Calculated properties

compound & space group & functional & hole conductivity effective mass (directional harmonic mean) [m_e] \\
\hline
ordered Cd0.25Zn0.75S0.5Se0.5 & Amm2 & MGGAC & 0.459 \\